formula  functional  shortest Si–Hf bond length between adsorbate and surface [angstrom]  shortest Cl–Hf bond length between adsorbate and surface [angstrom]  intra-adsorbate F–Si bond length [angstrom]  longest intra-adsorbate Si-Cl bond length [angstrom]
SiCl2F bound to the Si-terminated (210) face of HfSi (unit cell with b < c < a)  rev-vdW-DF2  2.62  2.63  1.61  2.31